Relaxed structures from a DFT study of interstitial Ti in Ga3AlAs4 (P-43m)

They can include metastable forms and reference structures, such as a clean host or a free molecule. Learned potentials proposed many of the starting structures, and made any amorphous part.

A periodic cell (Al12As48Ga36Ti, atomic moments summing to 1.5 μB), relaxed in r2SCAN:
97
Lattice="5.6712 11.3425 5.6712 5.6712 5.6712 -11.3425 -5.6712 11.3425 -5.6712" pbc="T T T"
As 1.388 18.406 -15.581
Ga 2.836 11.341 -14.175
Ga 2.729 16.925 -14.06
As 1.367 15.526 -12.705
As 4.237 18.411 -12.726
As 4.251 24.122 -12.743
Ga 2.842 8.505 -11.341
Al 0.006 11.339 -11.34
Al 5.672 11.352 -11.332
Ga 2.857 14.152 -11.311
Al -0.005 17.017 -11.324
Al 5.664 16.998 -11.341
Ga 2.826 19.854 -11.349
Al 5.659 22.699 -11.331
Al 5.673 28.338 -11.335
As 4.266 9.923 -9.927
As 1.412 12.757 -9.919
As 7.076 12.775 -9.922
As -1.417 15.593 -9.92
As 4.253 15.603 -9.914
As 1.414 18.44 -9.93
As 7.077 18.426 -9.926
As 4.247 21.271 -9.93
Ga 2.84 5.677 -8.498
Ga 5.689 8.51 -8.496
Ga -2.822 11.328 -8.501
Ga 2.856 11.348 -8.52
Ga 8.486 11.383 -8.478
Ga 0.005 14.178 -8.487
Ga 5.663 14.179 -8.5
Ga 2.835 17.023 -8.51
Ga 8.501 17.005 -8.505
Ga 5.669 19.851 -8.508
Ga 2.829 22.68 -8.506
Ga 5.641 25.493 -8.517
As 4.271 7.085 -7.086
As 1.479 9.862 -7.147
As 7.084 9.945 -7.084
As -1.384 12.723 -7.086
As 4.253 12.764 -7.083
As 1.417 15.614 -7.092
As 7.082 15.594 -7.087
As 4.258 18.432 -7.09
As 9.924 18.418 -7.081
As 1.417 21.268 -7.095
As 7.091 21.269 -7.09
As 4.245 24.091 -7.082
Al 0.103 11.252 -5.77
Ga 2.833 2.836 -5.671
Ga -2.832 8.528 -5.671
Ga 2.861 8.485 -5.659
Al 5.665 11.347 -5.665
Ga 2.816 14.174 -5.681
Ga 8.501 14.185 -5.658
Ga -2.871 14.312 -5.716
Al 0.023 17.048 -5.688
Al 5.67 17.003 -5.679
Ga 2.847 19.857 -5.677
As 1.408 7.094 -4.256
As 4.259 9.93 -4.255
As -1.401 9.965 -4.264
As 1.413 12.727 -4.29
As 7.082 12.763 -4.254
As 4.243 15.595 -4.267
As -1.423 15.76 -4.264
As 7.09 18.419 -4.27
As 1.426 18.455 -4.265
As 4.261 21.27 -4.262
Ti -1.449 12.824 -4.227
As 9.915 15.603 -4.248
Ga 2.848 17.035 -2.856
Ga 5.669 19.825 -2.86
Ga 2.852 5.692 -2.844
Ga 0.006 8.523 -2.832
Ga 5.672 8.509 -2.84
Ga 2.827 11.329 -2.843
Ga 5.664 14.179 -2.84
Ga 0.037 14.316 -2.801
Ga 0.001 19.847 -2.834
As 1.386 4.29 -1.461
As -1.408 7.092 -1.422
As 4.261 7.106 -1.42
As 1.419 9.93 -1.411
As 4.253 12.752 -1.425
As 1.451 15.64 -1.391
As 7.085 15.6 -1.421
As 4.256 18.436 -1.411
As 1.415 21.273 -1.421
Ga 2.837 8.503 0.006
Al 5.674 11.334 -0.004
Ga 2.841 14.155 0.009
Al 5.67 17.007 0.001
As 4.255 9.928 1.416
As 7.097 12.749 1.412
As 4.253 15.59 1.419
As 1.423 18.439 1.413
Ga 5.663 14.146 2.827

A periodic cell (Al12As48Ga36Ti, charge +1, atomic moments summing to 2.2 μB), relaxed in r2SCAN:
97
Lattice="5.6712 11.3425 5.6712 5.6712 5.6712 -11.3425 -5.6712 11.3425 -5.6712" pbc="T T T"
As 1.385 18.43 -15.596
Ga 2.735 16.91 -14.069
As 4.251 24.101 -12.755
As 1.361 15.528 -12.703
As 4.255 18.434 -12.726
Al 5.66 11.352 -11.328
Ga 2.854 14.151 -11.311
Al -0.012 17.019 -11.319
Ga 2.817 19.861 -11.332
Al 5.653 22.697 -11.32
As 4.258 9.916 -9.933
As 1.408 12.75 -9.923
As 7.086 12.757 -9.923
As -1.422 15.588 -9.922
As 4.254 15.598 -9.916
As 1.413 18.433 -9.923
As 7.082 18.425 -9.92
As 4.247 21.265 -9.919
Ga 5.668 8.517 -8.486
Ga 2.861 11.35 -8.525
Ga 8.491 11.344 -8.486
Ga 0.011 14.181 -8.5
Ga 5.676 14.174 -8.501
Ga 2.84 17.02 -8.503
Ga 8.504 16.998 -8.507
Ga -0.001 19.846 -8.501
Ga 5.671 19.845 -8.503
Ga 2.827 22.677 -8.503
Ga 8.501 22.682 -8.501
Ga 5.638 25.489 -8.519
As 1.48 9.862 -7.155
As 4.261 7.076 -7.088
As 7.078 9.934 -7.078
As -1.403 12.739 -7.085
As 4.257 12.76 -7.086
As 1.42 15.601 -7.094
As 7.087 15.591 -7.088
As 4.259 18.429 -7.085
As 9.92 18.42 -7.087
As 1.415 21.263 -7.089
As 7.087 21.266 -7.088
As 4.243 24.088 -7.08
Al 0.097 11.238 -5.768
Ga -2.936 14.276 -5.772
Ga 2.859 8.484 -5.661
Al 5.665 11.345 -5.66
Ga 2.831 14.178 -5.685
Ga 8.501 14.171 -5.667
Al 0.011 17.008 -5.68
Al 5.671 16.999 -5.678
Ga 2.834 19.843 -5.676
Ga 8.504 19.84 -5.674
Al 5.669 22.674 -5.671
As 1.407 7.094 -4.262
As -1.403 9.927 -4.268
As 4.254 9.923 -4.251
As 1.414 12.739 -4.273
As 7.083 12.759 -4.252
As -1.422 15.625 -4.251
As 4.25 15.589 -4.263
As 9.917 15.595 -4.255
As 1.411 18.431 -4.262
As 7.088 18.415 -4.269
As 4.248 21.265 -4.257
Ti -1.447 12.787 -4.224
Ga 2.853 5.694 -2.856
Ga 2.861 17.034 -2.858
Ga 5.664 19.822 -2.865
Ga 0.014 8.509 -2.82
Ga 2.837 11.325 -2.824
Ga 5.666 14.173 -2.836
Ga 8.504 17.007 -2.833
Ga -0.006 19.836 -2.837
Ga 2.824 22.667 -2.836
Ga 0.106 14.275 -2.737
As 1.359 4.305 -1.487
As -1.415 7.09 -1.419
As 4.257 7.087 -1.41
As 1.422 9.923 -1.408
As 4.257 12.752 -1.417
As 7.084 15.593 -1.42
As 1.481 15.653 -1.361
As 4.262 18.434 -1.413
As 1.407 21.264 -1.424
Ga 2.839 8.496 0.011
Al 0.009 11.325 0.01
Al 5.67 11.325 0
Ga 2.855 14.149 0.024
Ga 8.5 14.173 -0.001
Al 5.673 17.003 -0.002
Ga 2.826 19.851 -0.014
Al -0.008 22.665 -0.008
As 4.253 9.919 1.418
As 7.085 12.751 1.41
As 4.249 15.602 1.418
As 1.419 18.436 1.416
Ga 5.645 14.146 2.812

A periodic cell (Al12As48Ga36Ti, charge +2, atomic moments summing to 1.5 μB), relaxed in r2SCAN:
97
Lattice="5.6712 11.3425 5.6712 5.6712 5.6712 -11.3425 -5.6712 11.3425 -5.6712" pbc="T T T"
As 1.438 18.413 -15.573
Ga 2.686 16.825 -14.034
As 4.244 12.763 -12.768
As 4.227 18.415 -12.784
As 4.254 24.106 -12.754
As 1.314 15.481 -12.656
Al 5.65 11.367 -11.326
Ga 2.856 14.133 -11.291
Al -0.028 17.024 -11.3
Ga 2.82 19.869 -11.337
Al 5.653 22.708 -11.318
As 4.263 9.91 -9.939
As 1.406 12.729 -9.906
As 7.083 12.762 -9.921
As -1.437 15.579 -9.915
As 4.258 15.601 -9.927
As 1.424 18.428 -9.924
As 7.077 18.425 -9.926
As 4.261 21.261 -9.925
Ga 5.672 8.522 -8.487
Ga 2.864 11.337 -8.516
Ga 8.48 11.364 -8.475
Ga 0.021 14.195 -8.506
Ga 5.674 14.185 -8.497
Ga 2.853 17.025 -8.507
Ga 8.502 17.005 -8.506
Ga 5.672 19.844 -8.5
Ga 0.004 19.851 -8.506
Ga 2.819 22.661 -8.509
Ga 8.502 22.67 -8.504
Ga 5.619 25.47 -8.525
As 4.266 7.068 -7.095
As 1.475 9.849 -7.143
As 7.078 9.937 -7.077
As -1.41 12.74 -7.091
As 4.253 12.757 -7.084
As 1.423 15.61 -7.094
As 7.09 15.594 -7.086
As 4.258 18.432 -7.081
As 9.925 18.42 -7.077
As 1.408 21.26 -7.083
As 7.087 21.262 -7.085
As 4.232 24.071 -7.085
Al 0.104 11.25 -5.773
Ga -2.911 14.304 -5.8
Ga 2.87 8.481 -5.658
Al 5.668 11.356 -5.656
Ga 2.843 14.201 -5.691
Ga 8.503 14.18 -5.668
Al 0.016 17.023 -5.689
Al 5.667 17 -5.68
Ga 2.831 19.847 -5.676
Ga 8.497 19.836 -5.673
Al 5.667 22.672 -5.676
As 1.408 7.095 -4.263
As 4.255 9.928 -4.253
As 1.421 12.744 -4.265
As 9.926 15.599 -4.252
As 1.415 18.428 -4.255
As 7.086 18.408 -4.266
As 4.255 21.262 -4.257
As -1.426 9.94 -4.249
Ti -1.465 12.775 -4.202
As 7.094 12.758 -4.25
As -1.423 15.628 -4.246
As 4.256 15.591 -4.248
Ga 2.844 5.695 -2.854
Ga 2.862 17.04 -2.852
Ga 5.661 19.819 -2.867
Ga 0.019 8.508 -2.815
Ga 2.846 11.316 -2.811
Ga 5.678 14.174 -2.836
Ga 0.135 14.306 -2.759
Ga 8.5 17.004 -2.835
Ga -0.013 19.838 -2.849
Ga 2.813 22.65 -2.847
As 1.342 4.309 -1.481
As 4.255 7.087 -1.419
As 1.427 9.913 -1.402
As 4.259 12.756 -1.421
As 7.084 15.597 -1.415
As 4.265 18.437 -1.405
As 1.401 21.256 -1.427
As 1.486 15.657 -1.344
Ga 2.849 8.497 0.016
Al 0.01 11.326 -0.007
Al 5.67 11.333 -0.001
Ga 2.861 14.144 0.028
Ga 8.496 14.169 -0.011
Al 5.672 17.005 0.001
Ga 2.813 19.848 -0.023
Al 0.002 22.664 -0.008
As 4.254 9.929 1.418
As 7.091 12.751 1.415
As 4.256 15.595 1.418
As 1.426 18.433 1.426
Ga 5.642 14.141 2.812

A periodic cell (Al12As48Ga36Ti, atomic moments summing to 1.6 μB), relaxed in r2SCAN:
97
Lattice="5.6712 11.3425 5.6712 5.6712 5.6712 -11.3425 -5.6712 11.3425 -5.6712" pbc="T T T"
Al 0.003 17.002 -17.005
As 1.393 18.405 -15.577
Ga 2.73 16.919 -14.064
As 1.362 15.523 -12.699
As 4.231 18.405 -12.727
As 4.248 24.126 -12.746
Al 0.009 11.346 -11.339
Al 5.671 11.362 -11.334
Ga 2.854 14.149 -11.314
Al -0.005 17.02 -11.318
Al 5.664 17.001 -11.344
Ga 2.833 19.861 -11.342
Al 5.657 22.707 -11.334
As 4.27 9.922 -9.94
As 1.416 12.754 -9.908
As 7.076 12.783 -9.919
As -1.421 15.591 -9.922
As 4.253 15.598 -9.921
As 1.419 18.441 -9.922
As 7.077 18.422 -9.927
As 4.256 21.276 -9.922
Ga 2.839 5.672 -8.499
Ga 5.683 8.513 -8.501
Ga 2.86 11.339 -8.522
Ga 8.482 11.385 -8.482
Ga -0.001 14.181 -8.489
Ga 5.659 14.187 -8.497
Ga 2.837 17.018 -8.511
Ga 8.503 17.014 -8.506
Ga 5.673 19.851 -8.507
Ga 2.827 22.681 -8.505
Ga 5.645 25.491 -8.519
As 4.272 7.079 -7.087
As 1.477 9.853 -7.147
As 7.086 9.937 -7.083
As -1.385 12.715 -7.088
As 4.247 12.764 -7.084
As 1.416 15.609 -7.089
As 7.087 15.597 -7.089
As 4.255 18.433 -7.092
As 9.928 18.418 -7.08
As 1.414 21.269 -7.089
As 7.089 21.27 -7.086
As 4.245 24.089 -7.082
Al 0.103 11.252 -5.77
Al 0.001 5.671 -5.67
Ga -2.833 8.525 -5.673
Ga 2.862 8.483 -5.662
Al 5.663 11.349 -5.672
Ga 2.821 14.181 -5.672
Ga 8.497 14.188 -5.657
Ga -2.88 14.313 -5.727
Al 5.668 17.006 -5.684
Al 0.018 17.052 -5.692
Ga 8.51 19.846 -5.673
Ga 2.846 19.862 -5.677
As 1.41 7.095 -4.254
As 4.254 9.933 -4.26
As -1.401 9.959 -4.27
As 1.416 12.721 -4.285
As 7.081 12.757 -4.253
As 4.255 15.597 -4.258
As -1.421 15.747 -4.26
As 7.092 18.41 -4.27
As 1.426 18.452 -4.263
As 4.265 21.271 -4.262
Ti -1.445 12.825 -4.227
As 9.921 15.598 -4.249
Ga 2.85 17.037 -2.854
Ga 5.668 19.822 -2.865
Ga 2.849 5.692 -2.849
Ga 0.003 8.526 -2.833
Ga 5.669 8.521 -2.845
Ga 2.827 11.33 -2.837
Ga 5.669 14.177 -2.836
Ga 0.045 14.314 -2.79
Ga 0.001 19.854 -2.835
Ga 2.844 22.669 -2.833
As 1.377 4.294 -1.465
As -1.413 7.089 -1.425
As 4.259 7.109 -1.429
As 1.419 9.927 -1.408
As 4.252 12.753 -1.423
As 1.457 15.643 -1.38
As 7.085 15.599 -1.415
As 4.258 18.435 -1.411
As 1.414 21.272 -1.416
Ga 2.841 8.509 0.005
Al 5.671 11.339 -0.004
Ga 2.842 14.154 0.011
Ga 8.501 14.176 -0.001
As 4.256 9.932 1.419
As 7.094 12.746 1.415
As 4.255 15.593 1.412
As 1.426 18.432 1.415
Ga 5.658 14.149 2.821
Ga 2.836 17.007 2.836

A periodic cell (Al12As48Ga36Ti, charge +1, atomic moments summing to 2.1 μB), relaxed in r2SCAN:
97
Lattice="5.6712 11.3425 5.6712 5.6712 5.6712 -11.3425 -5.6712 11.3425 -5.6712" pbc="T T T"
As 1.389 18.429 -15.594
Ga 2.736 16.907 -14.073
As 4.249 24.101 -12.756
As 1.359 15.528 -12.697
As 4.25 18.433 -12.728
Al 5.658 11.362 -11.333
Ga 2.852 14.152 -11.31
Al -0.014 17.02 -11.315
Ga 2.82 19.863 -11.328
Al 5.654 22.702 -11.322
As 4.263 9.916 -9.941
As 1.41 12.746 -9.917
As 7.086 12.758 -9.92
As -1.425 15.583 -9.923
As 4.259 15.596 -9.921
As 1.416 18.429 -9.917
As 7.081 18.425 -9.922
As 4.255 21.267 -9.917
Ga 5.666 8.518 -8.491
Ga 2.861 11.343 -8.528
Ga 8.491 11.345 -8.488
Ga 0.009 14.183 -8.501
Ga 5.671 14.175 -8.499
Ga 2.844 17.016 -8.505
Ga 8.502 17.008 -8.506
Ga 5.671 19.846 -8.5
Ga 2.826 22.674 -8.501
Ga 8.503 22.675 -8.505
Ga 5.642 25.494 -8.52
As 1.48 9.86 -7.15
As 4.262 7.071 -7.09
As 7.079 9.929 -7.077
As -1.404 12.736 -7.088
As 4.251 12.755 -7.086
As 1.418 15.602 -7.091
As 7.09 15.589 -7.091
As 4.255 18.43 -7.083
As 9.922 18.421 -7.084
As 1.409 21.262 -7.086
As 7.086 21.265 -7.084
As 4.245 24.088 -7.085
Al 0.095 11.24 -5.768
Ga -2.934 14.276 -5.773
Ga 2.862 8.484 -5.662
Al 5.665 11.347 -5.663
Ga 2.83 14.183 -5.683
Ga 8.499 14.174 -5.667
Al 0.007 17.014 -5.681
Al 5.669 16.998 -5.682
Ga 2.831 19.849 -5.674
Ga 8.502 19.84 -5.674
Al 5.669 22.678 -5.672
As 1.41 7.095 -4.261
As -1.401 9.922 -4.271
As 4.252 9.927 -4.253
As 1.416 12.736 -4.271
As -1.42 15.622 -4.25
As 4.255 15.587 -4.257
As 9.921 15.594 -4.256
As 1.414 18.428 -4.258
As 7.086 18.409 -4.268
As 4.253 21.267 -4.257
Ti -1.446 12.784 -4.224
As 7.087 12.754 -4.25
Ga 2.85 5.693 -2.86
Ga 2.862 17.035 -2.856
Ga 5.666 19.825 -2.866
Ga 0.012 8.51 -2.821
Ga 5.668 8.507 -2.834
Ga 2.832 11.324 -2.822
Ga 5.673 14.174 -2.835
Ga 8.503 17.005 -2.835
Ga -0.008 19.838 -2.841
Ga 2.822 22.663 -2.834
Ga 0.106 14.274 -2.736
As 1.36 4.307 -1.481
As -1.424 7.09 -1.423
As 4.255 7.086 -1.416
As 1.421 9.916 -1.402
As 4.255 12.752 -1.42
As 7.083 15.596 -1.415
As 1.479 15.653 -1.36
As 4.263 18.437 -1.413
As 1.403 21.259 -1.421
Ga 2.843 8.497 0.012
Al 0.008 11.33 0.004
Al 5.668 11.333 -0.001
Ga 2.854 14.151 0.022
Ga 8.498 14.171 -0.006
Al 5.671 17.01 -0.001
Ga 2.824 19.851 -0.014
Al -0.006 22.67 -0.007
As 4.253 9.925 1.419
As 7.089 12.748 1.414
As 4.256 15.595 1.415
As 1.423 18.432 1.422
Ga 5.649 14.149 2.814

A periodic cell (Al12As48Ga36Ti, charge +3, atomic moments summing to 0.8 μB), relaxed in r2SCAN:
97
Lattice="5.6712 11.3425 5.6712 5.6712 5.6712 -11.3425 -5.6712 11.3425 -5.6712" pbc="T T T"
Ga 2.708 16.816 -14.056
As 4.239 12.763 -12.771
As 1.32 15.495 -12.668
Al 5.643 11.372 -11.32
Ga 2.856 14.14 -11.295
Al -0.028 17.031 -11.305
Ga 2.808 19.881 -11.324
Al 5.645 22.714 -11.311
As 4.258 9.907 -9.944
As 1.402 12.731 -9.914
As 7.088 12.755 -9.921
As -1.433 15.574 -9.922
As 4.259 15.601 -9.927
As 1.422 18.425 -9.922
As 7.077 18.428 -9.923
As 4.262 21.261 -9.922
As 7.096 24.106 -9.913
Ga 5.661 8.532 -8.479
Ga 2.865 11.345 -8.522
Ga 8.476 11.349 -8.472
Ga 0.029 14.2 -8.511
Ga 5.679 14.184 -8.493
Ga 2.858 17.029 -8.506
Ga 8.501 17.002 -8.506
Ga 5.67 19.844 -8.497
Ga 0.005 19.852 -8.499
Ga 2.818 22.666 -8.51
Ga 8.496 22.667 -8.502
Ga 5.618 25.475 -8.529
As 4.26 7.066 -7.101
As 1.473 9.865 -7.147
As 7.07 9.936 -7.071
As -1.419 12.746 -7.079
As 4.251 12.755 -7.084
As 1.426 15.608 -7.099
As 7.09 15.596 -7.086
As 4.257 18.434 -7.078
As 9.92 18.426 -7.08
As 1.41 21.262 -7.083
As 7.083 21.262 -7.085
As 4.233 24.076 -7.088
Ga -2.954 14.293 -5.857
Al 0.092 11.241 -5.763
Ga 2.867 8.489 -5.666
Ga 2.847 14.207 -5.698
Ga 8.5 14.177 -5.675
Al 0.015 17.006 -5.689
Al 5.664 17 -5.68
Ga 2.824 19.843 -5.677
Ga 8.488 19.835 -5.674
Al 5.661 22.671 -5.681
Al 5.665 11.361 -5.646
As 1.407 7.097 -4.276
As -1.418 9.928 -4.26
As 4.25 9.925 -4.251
As -4.227 12.76 -4.251
As 1.402 12.753 -4.256
As 9.924 15.599 -4.255
As 1.406 18.419 -4.255
As 7.08 18.409 -4.265
As 4.252 21.262 -4.257
Ti -1.483 12.807 -4.185
As 7.095 12.763 -4.248
As -1.43 15.563 -4.244
As 4.255 15.588 -4.247
Ga 2.856 5.705 -2.872
Ga 2.873 17.05 -2.862
Ga -0.019 19.834 -2.856
Ga 5.661 19.825 -2.868
Ga 2.804 22.644 -2.852
Ga 0.031 8.494 -2.808
Ga 2.844 11.309 -2.801
Ga 5.678 14.174 -2.835
Ga 8.493 17.003 -2.842
Ga 0.181 14.299 -2.714
As 1.326 4.335 -1.508
As 4.252 7.078 -1.414
As 1.427 9.906 -1.4
As -1.431 12.765 -1.447
As 4.258 12.756 -1.423
As 7.085 15.595 -1.419
As -1.417 18.428 -1.42
As 4.27 18.442 -1.405
As 1.397 21.252 -1.43
As 1.507 15.682 -1.327
Ga 2.852 8.493 0.02
Al 0.02 11.321 0
Al 5.67 11.331 -0.003
Ga 2.868 14.137 0.034
Ga 8.494 14.168 -0.016
Al 5.672 17 -0.005
Ga 2.8 19.836 -0.033
Al -0.007 22.657 -0.022
As 4.254 9.929 1.417
As 7.09 12.753 1.414
As 4.252 15.601 1.417
Ga 5.631 14.136 2.8

A periodic cell (Al6As24Ga18Ti, charge +2, atomic moments summing to 1.4 μB), relaxed in r2SCAN:
49
Lattice="-5.6712 -5.6712 5.6712 -5.6712 5.6712 5.6712 -5.6712 0 -11.3425" pbc="T T T"
Ga -8.513 -0.009 -8.494
As -9.92 -1.408 -7.062
As -7.127 1.432 -7.093
Ga -8.516 -2.854 -5.665
Al -5.769 -0.056 -5.736
Ga -8.544 2.818 -5.663
Al -11.29 5.618 -5.59
As -4.319 1.365 -4.288
As -9.931 -4.24 -4.231
As -12.763 -1.403 -4.229
As -7.12 -1.422 -4.242
As -9.956 1.414 -4.248
Ga -8.544 -0.007 -2.853
Ga -11.368 -2.849 -2.829
Ga -5.707 -2.835 -2.842
Ga -2.86 -0.123 -2.83
Ga -14.184 -0.009 -2.803
Ga -11.37 2.817 -2.827
Ga -5.814 2.836 -2.832
As -4.283 -1.464 -1.4
As -9.968 -1.402 -1.433
As -12.774 1.41 -1.403
As -7.141 1.392 -1.404
As -9.95 4.244 -1.418
Ga -8.544 -2.844 -0.113
Al -5.633 0.035 -0.054
Al -11.371 -0.01 0.007
Ga -8.551 2.829 -0.002
As -12.81 -1.407 1.407
As -7.073 -1.379 1.385
As -1.438 -1.421 1.436
As -9.973 1.428 1.41
As -4.285 1.397 1.449
As -7.106 4.202 1.42
Ti -8.524 -2.836 2.835
Ga -14.217 -0.012 2.843
Ga -8.53 0.119 2.843
Ga -5.573 -2.849 2.857
Ga -5.682 2.833 2.863
As -12.773 1.395 4.239
As -7.072 -4.309 4.304
As -9.989 -1.379 4.301
As -7.09 1.427 4.283
As -4.267 4.25 4.259
Al -11.426 0.036 5.75
Al -5.686 -0.009 5.682
Ga -8.508 2.838 5.691
Ga -8.521 -2.84 5.79
As -9.913 1.394 7.092

A periodic cell (Al6As24Ga18Ti, charge +2, atomic moments summing to 1.4 μB), relaxed in r2SCAN:
49
Lattice="-5.6712 -5.6712 5.6712 -5.6712 5.6712 5.6712 -5.6712 0 -11.3425" pbc="T T T"
As -7.077 -1.39 -9.914
Ga -8.49 0.013 -8.503
As -9.902 -1.371 -7.063
As -7.099 1.441 -7.073
Al -11.342 -5.655 -5.664
Ga -8.518 -2.816 -5.664
Al -11.338 0.021 -5.664
Al -5.682 0.028 -5.673
Ga -8.525 2.861 -5.69
As -9.925 -4.231 -4.254
As -7.092 -1.398 -4.26
As -9.946 1.467 -4.263
As -4.255 1.404 -4.24
Ga -11.442 -2.87 -2.919
Ga -8.535 0.027 -2.926
Ga -5.746 -2.76 -2.753
Ga -2.811 0.025 -2.824
Ga -11.352 2.859 -2.828
As -9.982 -1.446 -1.446
As -4.213 -1.414 -1.418
As -12.787 1.46 -1.429
As -7.043 1.484 -1.441
As -9.95 4.291 -1.422
Ga -8.509 -2.914 0.003
Al -11.457 0.029 -0.001
Ti -8.507 0.025 -0.003
Al -5.544 0.022 0.015
Ga -8.505 2.967 0.01
As -12.794 -1.409 1.428
As -4.219 1.46 1.443
As -7.063 4.287 1.443
As -7.042 -1.43 1.458
As -9.962 1.48 1.467
Ga -11.272 -2.757 2.766
Ga -14.205 0.019 2.836
Ga -5.654 2.859 2.845
Ga -5.579 -2.867 2.925
Ga -8.49 0.032 2.95
As -7.087 -4.232 4.267
As -9.932 -1.401 4.279
As -12.763 1.4 4.255
As -7.061 1.464 4.277
Ga -8.493 -2.814 5.673
Al -11.337 0.029 5.693
Ga -8.484 2.858 5.7
As -7.112 -1.366 7.074
As -9.913 1.442 7.086
Ga -8.52 0.017 8.515
As -9.931 -1.387 9.927

A periodic cell (Al6As24Ga18Ti, charge +4), relaxed in HSE06:
49
Lattice="-5.6712 -5.6712 5.6712 -5.6712 5.6712 5.6712 -5.6712 0 -11.3425" pbc="T T T"
As -7.095 -1.406 -9.914
As -7.152 1.386 -7.066
Ga -8.514 -2.842 -5.855
Al -5.601 0.079 -5.743
Ga -8.543 2.851 -5.682
As -7.091 -1.42 -4.256
As -9.96 1.436 -4.285
As -9.922 -4.252 -4.245
As -4.273 1.386 -4.199
Ga -11.355 2.85 -2.865
Ga -11.534 -2.837 -2.838
Ti -8.501 -2.825 -2.842
Ga -2.799 -0.012 -2.817
Ga -8.507 0.184 -2.836
As -12.739 1.386 -1.473
As -7.094 -4.25 -1.424
As -9.919 -1.427 -1.417
As -4.216 -1.397 -1.383
As -7.052 1.436 -1.387
As -9.95 4.206 -1.392
Al -5.657 -0.004 0.01
Ga -8.47 2.851 0.009
Al -11.408 0.077 0.067
Ga -8.5 -2.841 0.181
As -12.733 -1.465 1.391
As -7.053 -1.397 1.446
As -9.86 1.387 1.395
As -4.268 1.424 1.414
As -7.087 4.263 1.422
Ga -5.671 -2.863 2.833
Ga -14.177 -0.166 2.835
Ga -2.867 -0.004 2.799
Ga -11.149 2.835 2.836
Ga -5.67 2.83 2.833
Ga -11.329 -2.822 2.863
Ga -8.473 -0.005 2.871
As -9.916 -1.408 4.242
As -4.289 -1.398 4.224
As -7.095 -4.228 4.259
As -7.071 1.424 4.255
Al -5.758 5.603 5.589
Ga -8.536 -2.852 5.671
Al -5.684 -0.004 5.66
Ga -8.475 2.82 5.668
Al -11.252 -0.068 5.751
As -7.124 -1.398 7.052
As -9.916 1.444 7.083
Ga -8.541 -0.013 8.485
As -9.924 -1.409 9.918

A periodic cell (Al6As24Ga18Ti, charge +3, net moment 1 μB), relaxed in HSE06:
49
Lattice="-5.6712 -5.6712 5.6712 -5.6712 5.6712 5.6712 -5.6712 0 -11.3425" pbc="T T T"
As -7.085 1.414 -7.085
Ga -8.645 -2.689 -5.857
Al -5.685 0.025 -5.651
Ga -8.532 2.838 -5.705
Al -11.321 5.644 -5.691
As -9.869 -4.253 -4.263
As -12.754 -1.416 -4.253
As -9.921 1.416 -4.265
As -4.249 1.41 -4.252
As -7.094 -1.462 -4.248
As -12.734 4.261 -4.242
Ga -2.782 0.033 -2.851
Ga -11.353 2.811 -2.854
Ga -11.361 -2.839 -2.843
Ga -8.505 0.024 -2.849
Ga -5.485 -2.684 -2.699
As -9.85 -1.483 -1.494
As -12.786 1.4 -1.38
As -7.084 1.417 -1.436
As -4.147 -1.312 -1.314
As -10.018 4.167 -1.323
Al -11.252 -0.131 -0.111
Ga -8.502 -2.845 0.01
Al -5.691 0.036 0.028
Ga -8.482 2.813 0.008
As -12.751 -1.409 1.409
As -7.107 -1.409 1.398
As -9.976 1.403 1.423
As -4.252 1.436 1.413
As -7.092 4.253 1.404
Ti -12.811 1.462 1.468
Ga -5.704 -2.859 2.796
Ga -2.814 0.035 2.795
Ga -5.68 2.829 2.82
Ga -11.305 -2.833 2.858
Ga -8.522 -0.039 2.86
Ga -14.285 -0.194 2.958
As -4.356 -1.313 4.147
As -12.733 1.421 4.205
As -7.108 1.423 4.225
As -4.269 4.234 4.243
As -7.059 -4.247 4.276
As -9.913 -1.437 4.269
Ga -8.492 -2.844 5.677
Al -11.313 -0.03 5.665
Al -5.715 0.035 5.68
Ga -8.466 2.81 5.7
As -9.924 1.414 7.083
Ga -8.547 -0.044 8.499

A periodic cell (Al6As24Ga18Ti, charge +2, net moment 2 μB), relaxed in HSE06:
49
Lattice="-5.6712 -5.6712 5.6712 -5.6712 5.6712 5.6712 -5.6712 0 -11.3425" pbc="T T T"
As -7.084 1.422 -7.092
Ga -8.61 -2.69 -5.813
Al -5.685 0.037 -5.653
Ga -8.52 2.84 -5.694
Al -11.323 5.65 -5.68
As -7.097 -1.402 -4.25
As -9.927 1.425 -4.261
As -9.887 -4.269 -4.249
As -12.748 4.259 -4.248
Ga -11.355 -2.842 -2.858
Ga -8.509 0.036 -2.841
Ga -2.794 0.029 -2.849
Ga -11.368 2.812 -2.85
Ga -5.524 -2.686 -2.746
As -9.856 -1.483 -1.491
As -12.778 1.392 -1.398
As -7.082 1.425 -1.426
As -4.168 -1.335 -1.337
As -10.022 4.163 -1.318
Al -11.245 -0.117 -0.104
Ga -8.484 -2.848 -0.002
Al -5.685 0.029 0.021
Ga -8.48 2.817 0.02
As -9.914 -4.249 1.414
As -12.757 -1.41 1.415
As -7.093 -1.416 1.404
As -9.942 1.395 1.416
As -4.253 1.431 1.413
As -7.083 4.258 1.411
Ti -12.797 1.44 1.455
Ga -5.695 -2.862 2.803
Ga -11.316 -2.83 2.846
Ga -2.821 0.028 2.806
Ga -5.676 2.83 2.827
Ga -8.514 -0.036 2.851
Ga -14.303 -0.191 2.962
As -4.34 -1.335 4.17
As -12.75 1.401 4.21
As -7.104 1.42 4.231
As -4.266 4.238 4.249
As -7.063 -4.253 4.272
As -9.915 -1.434 4.263
Ga -8.496 -2.844 5.672
Al -11.324 -0.023 5.656
Al -5.706 0.033 5.68
Ga -8.477 2.811 5.695
As -7.086 -1.415 7.082
As -9.926 1.406 7.081
Ga -8.537 -0.039 8.501
